{"compound": "beta-Si3N4", "space_group": "P63/m", "system": "Au on Si's site", "method": "r2SCAN", "Bader charge of the Au atom in charge state -2 [e]": 0.55, "Bader charge of the Au atom in charge state -3 [e]": 0.18}